| compound | space group | system | functional | intragranular κ_lat along the a axis (grain size 100 nm) [W/(m·K)] | intragranular κ_lat along the b axis (grain size 100 nm) [W/(m·K)] | lattice thermal conductivity κ_L of an individual 100 nm crystallite along the c axis [W/(m·K)] |
|---|---|---|---|---|---|---|
| Zn2GeF8 | C2/m | at 300 K | r²SCAN | 2.2 | 3.2 | 2.4 |